Computed values

NbAuIn (P63/mmc), on the lattice of NbAuAl
functional: HISS
near-Fermi-level density of states (DOS, window half-width ≈ 0.2 eV): 0.463 states/eV per atom